formula & case & functional & remark & result \\
\hline
amorphous SiO2 with 4.1 OH per nm² & reaction O-H* + (O)2MoCl3* → (O)3MoCl2* + HCl (later ligand exchange; following O-H* + MoCl5 → O-MoCl4* + HCl and then O-H* + O-MoCl4* → (O)2MoCl3* + HCl; the grafted Mo is bonded to two O of the surface), 1.45 nm² cell & rev-vdW-DF2//r2SCAN+rVV10 & r2SCAN+rVV10 missed its lab check on barriers; one patch of a glass that a learned potential made & energy barrier 0.73 eV; ΔE‡_rev (adsorbed products) 0.01 eV; ΔE‡_overall, largest rise from any state to a subsequent one, desorption step included 0.91 eV \\
Si(111), with one H on each top Si atom & etch step (*Si)SiBr3 + Br(g) → *Si• + SiBr4(g) (Br• breaking the last Si-Si back bond), 1.15 nm² cell & rev-vdW-DF2//r2SCAN+rVV10 & r2SCAN+rVV10 missed its lab check on barriers; a barrierless path may exist; its electronic state is in doubt; semilocal DFT tends to lower or remove radicals' barriers & activation energy from the adsorbed state 0.28 eV; barrier for the reverse step, starting from the adsorbed products 1.09 eV; max_(i<j) (Ej − Ei) along the reaction path, including desorption 0.39 eV \\
H-covered Si(001)-2×1 & reaction SiH3(g) + H* → SiH4(g) (abstraction by a radical) at a surface Ge atom next to Ge, 2.36 nm² slab cell & rev-vdW-DF2//r2SCAN+rVV10 & r2SCAN+rVV10 missed its lab check on barriers & activation energy from the adsorbed state 0.12 eV; saddle-point energy relative to the separated reactants -0.09 eV; ΔE‡_rev (adsorbed products) 0.99 eV; ΔE‡_overall, largest rise from any state to a subsequent one, desorption step included 0.22 eV \\
amorphous Si3N4 with 4.3 NH2 and 4.3 NH per nm² & reaction [C5H7O2]* + Hf(OtBu)4 → OtBu* + [C5H7O2]Hf(OtBu)3 (Hf(OtBu)4 = tetrakis(tert-butoxo)hafnium) at a full inhibitor layer of acetylacetone (enol) (bound by Hacac + NH2* → C5H7O2* + NH3; 3.4 per nm²), 1.16 nm² cell & HSE06-D3(BJ)//r2SCAN+rVV10 & not checked against measurements; crowded by its periodic images; from a constrained structure, not a true saddle; its edge-sharing tetrahedra may be unusually reactive; one patch of a glass that a learned potential made; the slab has a lower form & activation barrier from the adsorbed state 7.54 eV \\